DFT results

In2Ti3Sc3 (Amm2, #38) was studied in hybrid DFT (HSE06) (remark: doubtful), where its atomic volume equals 21.0 A^3/atom.
Within BEEF-vdW, ordered Mg0.8Zn0.2S0.4Te0.6 (Imm2, #44) is found to have an atomic volume of 28.8 A^3/atom.
Sn2CdPb3S6 (Amm2, #38) was studied in DFT (PBEsol), where its atomic volume equals 24.3 A^3/atom.
Al2ZnCuAu2Hf2 (P-4m2, #115) was studied in DFT (r2SCAN), where its atomic volume equals 16.7 A^3/atom.